Q: What does r2SCAN meta-GGA give for TaRhCu2 (space group I-4m2)?
A: The imaginary part of the interband dielectric function at 0.5 eV is 60, the imaginary part of the interband dielectric function at 0.75 eV is 45, the imaginary part of the interband dielectric function at 1 eV is 32, the imaginary part of the interband dielectric function at 1.25 eV is 29, the imaginary part of the interband dielectric function at 1.5 eV is 27 and the imaginary part of the interband dielectric function at 2 eV is 23.

Task: estimate the r2SCAN meta-GGA result for ordered Ga0.8Al0.2 (space group P4/mmm, #123).
Answer: imaginary part of the interband dielectric function at 0.5 eV 98, imaginary part of the interband dielectric function at 0.75 eV 89, imaginary part of the interband dielectric function at 1 eV 68, imaginary part of the interband dielectric function at 1.25 eV 50, imaginary part of the interband dielectric function at 1.5 eV 43 and imaginary part of the interband dielectric function at 2 eV 17

Q: What does r2SCAN meta-GGA give for Cr2Ni9Ge (space group P4/mmm, #123)?
A: The imaginary part of the interband dielectric function at 3 eV is 16 and the imaginary part of the interband dielectric function at 5 eV is 6.2.

Q: What does r2SCAN meta-GGA give for CaPt (space group P6_3/mmc, #194)?
A: The imaginary part of the interband dielectric function at 3 eV is 8.8 and the imaginary part of the interband dielectric function at 5 eV is 8.5.